Computed values

OH-terminated amorphous SiO2 (4.1 OH nm⁻²), band of the Si-O stretch of OH bonded to Si (mixed with the Si-O stretch of O bonded to Hf and Si; the higher in wavenumber of 2 such; one mode per cell) at the reacting site after the step O-H* + O-HfI3* → (O)2HfI2* + HI (earlier: HfI4 binds at O-H and loses I as HI), lateral cell size 1.5 nm² / r2SCAN+rVV10 (remark: not checked against measurements; one small patch, and a learned potential made the glass; the product may have lower forms) / infrared intensity (per cell, field normal to the surface) 50 km/mol
amorphous Si3N4 with 4.3 NH2/nm² and 4.3 NH/nm², band of the antisymmetric C-H stretch of CH3 bonded to N (the 3rd highest in wavenumber of 3 such; 3 modes per cell) at the reacting site after the step N-H* + Hf(NMe2)4 → N-Hf(NMe2)3* + HNMe2, lateral cell size 1.2 nm² / r2SCAN+rVV10 (remark: not checked against measurements; one small patch, and a learned potential made the glass; the product may have lower forms) / infrared intensity (per cell, field normal to the surface) 27 km/mol
fully OH-passivated Si(111) (one group on each first-layer atom), band of the O-H stretch of weakly hydrogen-bonded OH bonded to Si (one mode per cell) at the reacting site after the step O-H* + HfCl4 → O-HfCl3* + HCl, lateral cell size 1.2 nm² / GGA-PBEsol (remark: not checked against measurements; an idealized termination; the product may have lower forms; rough, from few k-points) / infrared intensity (per cell, summed over both in-plane directions) 620 km/mol
MgO(100), clean surface, band of the antisymmetric C-H stretch of CH3 bonded to Si (4 modes per cell) at the reacting site after the step SiMe3(NMe2) → SiMe3* + NMe2*, lateral cell size 1.4 nm² / r2SCAN+rVV10 (remark: not checked against measurements; the product may have lower forms) / infrared intensity (per cell, field normal to the surface) 3.6 km/mol
pristine m-HfO2(-111) surface, band of the antisymmetric Hf-O stretch of O bonded to three Hf (mixed with the skeletal bend at Hf bonded to seven O; one mode per cell) at the reacting site before the step HfCl3* → HfCl2* + Cl* (earlier: HfCl4 dissociates at its bond to Cl), lateral cell size 1.3 nm² / r2SCAN+rVV10 (remark: not checked against measurements) / infrared intensity (per cell, field normal to the surface) 65 km/mol
Si0.5Ge0.5(100)-(2×1), with one H on each dimer atom, band of the rock of CH3 bonded to N (the 3rd highest in wavenumber of 3 such; 6 modes per cell) at the reacting site after the step Si-H* + Hf(NMe2)4 → Si-Hf(NMe2)3* + HNMe2, 1.2 nm² cell / rev-vdW-DF2 (remark: not checked against measurements; one random arrangement of the alloy; the product may have lower forms) / infrared intensity (per cell, field normal to the surface) 1.6 km/mol
hydroxylated α-Al2O3(0001) surface with 15.3 bridging OH groups per nm², band of the antisymmetric C-H stretch of CH3 bonded to Al (10 modes per cell) at the reacting site after the step O-SiMe3* + Al2Me6 → O-Al2Me5* + SiMe4 (earlier: SiMe3(NMe2) binds at O-H and loses NMe2 as HNMe2), lateral cell size 1.4 nm² / GGA-PBEsol (remark: not checked against measurements; the product may have lower forms) / infrared intensity (per cell, field normal to the surface) 19 km/mol
bare Ru(0001), band of the skeletal bend at C bonded to Ni and O (mixed with the skeletal bend at Ni bonded to three C and three Ru; 2 modes per cell) at the reacting site after the step Ni(CO)4 → Ni(CO)3* + CO*, 1.0 nm² cell / rev-vdW-DF2 (remark: not checked against measurements; the product may have lower forms) / infrared intensity (per cell, field normal to the surface) 0.1 km/mol
Ge(100)-(2×1)-H phase with all dimers doubly occupied as H–Ge–Ge–H, band of the rock of CH3 bonded to N (the 3rd highest in wavenumber of 3 such; 6 modes per cell) at the reacting site after the step Ge-H* + Hf(NMe2)4 → Ge-Hf(NMe2)3* + HNMe2, lateral cell size 1.3 nm² / GGA-PBEsol (remark: not checked against measurements; the product may have lower forms) / infrared intensity (per cell, field normal to the surface) 0.6 km/mol
amorphous InGaZnO4 with 6.9 OH per nm², band of the antisymmetric deformation of CH3 bonded to Al (2 modes per cell) at the reacting site after the step O-H* + O-AlMe2* → (O)2AlMe* + CH4 (earlier: AlMe3 monomer binds at O-H and loses Me as CH4), 1.2 nm² cell / GGA-PBEsol (remark: not checked against measurements; one small patch, and a learned potential made the glass; another conformer than in r2SCAN+rVV10; the product may have lower forms; rough, from few k-points) / infrared intensity (per cell, summed over both in-plane directions) 0.2 km/mol
adsorbate-free Cu(111), band of the symmetric Mo-C stretch of C bonded to Mo and O (mixed with the skeletal bend at C bonded to Mo and O; one mode per cell) at the reacting site after the step Mo(CO)6 → Mo(CO)5* + CO*, lateral cell size 0.9 nm² / rev-vdW-DF2 (remark: not checked against measurements; the product may have lower forms) / infrared intensity (per cell, field normal to the surface) 2.0 km/mol
adsorbate-free Rh(111), band of the C-C stretch of CH bonded to two C and Co (mixed with the bend of CH bonded to two C and Co; the higher in wavenumber of 2 such; 2 modes per cell) at the reacting site after the step CoCp(CO)2 → Co(C5H5)(CO)* + CO*, lateral cell size 1.0 nm² / r2SCAN+rVV10 (remark: not checked against measurements; the product may have lower forms) / infrared intensity (per cell, field normal to the surface) 0.1 km/mol
bare Al(111), band of the C-C stretch of CH2 bonded to C and Ru (mixed with the C-C stretch of CH3 bonded to C; one mode per cell) at the reacting site after the step Ru(dmbd)(CO)3 → Ru(dmbd)(CO)2* + CO* (dmbd = 2,3-dimethylbutadiene), 1.1 nm² cell / r2SCAN+rVV10 (remark: not checked against measurements; the product may have lower forms) / infrared intensity (per cell, field normal to the surface) 0.0 km/mol
bare wurtzite ZnO(10-10), band of the Mo-O stretch of O bonded to Mo (one mode per cell) at the reacting site after the step MoO2Cl2 → MoO2Cl* + Cl*, 1.3 nm² cell / r2SCAN+rVV10 (remark: not checked against measurements; the product may have lower forms) / infrared intensity (per cell, field normal to the surface) 58 km/mol
Ir(111) covered by a quarter monolayer of fcc-hollow O in a (2×2) structure, band of the antisymmetric C-H stretch of CH2 bonded to C and Ir (one mode per cell) at the reacting site after the step Ru(EtCp)2 → C14H17Ru* + H* (Ru(EtCp)2 dissociates at a C-H bond of an ethyl's CH3), lateral cell size 1.0 nm² / r2SCAN+rVV10 (remark: not checked against measurements; the product may have lower forms) / infrared intensity (per cell, field normal to the surface) 1.9 km/mol
hydroxylated h-La2O3(0001) slab carrying 10.0 OH groups per nm², band of the Mo-O stretch of O bonded to three La and Mo (mixed with the symmetric La-O stretch of O bonded to three La and Mo; one mode per cell) at the reacting site after the step O-H* + MoO2Cl2 → O-MoO2Cl* + HCl, lateral cell size 1.2 nm² / GGA-PBEsol (remark: not checked against measurements; one of several forms of this termination; the product may have lower forms; rough, from few k-points) / infrared intensity (per cell, summed over both in-plane directions) 150 km/mol
AlN(10-10) fully covered with Al–NH2 and N–H groups (one adsorbate per top-layer Al or N), band of the Al-N stretch of NH2 bonded to Al (mixed with the motion of the slab's own bonds; rock of NH2 bonded to Al; 4 modes per cell) at the reacting site before the step N-H* + Hf(NMe2)4 → N-Hf(NMe2)3* + HNMe2, lateral cell size 0.9 nm² / GGA-PBEsol (remark: not checked against measurements; rough, from few k-points) / infrared intensity (per cell, summed over both in-plane directions) 88 km/mol
TiN(111) slab with a full monolayer of NH at the lattice sites of the next N layer, band of the antisymmetric Ti-N stretch of NH bonded to three Ti (mixed with the Ti-N stretch of NH bonded to three Ti; 19 modes per cell), lateral cell size 0.9 nm² / GGA-PBEsol (remark: not checked against measurements; an idealized termination; less sure, as it couples to atoms that were held) / infrared intensity (per cell, field normal to the surface) 0.0 km/mol
bare Mo(110), band of the symmetric Mo-N stretch of N bonded to two C and two Mo (mixed with the motion of the slab's own bonds; one mode per cell) at the reacting site before the step NMe2* → MeN=CH2* + H* (earlier: NMe2 is adsorbed alone), 1.1 nm² cell / r2SCAN+rVV10 (remark: not checked against measurements) / infrared intensity (per cell, field normal to the surface) 2.0 km/mol
hydroxylated bixbyite In2O3(111), with 3.4 bridging OH per nm², band of the skeletal bend at Mo bonded to Cl and three O (mixed with the skeletal bend at In bonded to six O; In-O stretch of O bonded to In and Mo; 2 modes per cell) at the reacting site after the step O-H* + MoO2Cl2 → O-MoO2Cl* + HCl, 1.8 nm² cell / r2SCAN+rVV10 (remark: not checked against measurements; the product may have lower forms) / infrared intensity (per cell, field normal to the surface) 0.2 km/mol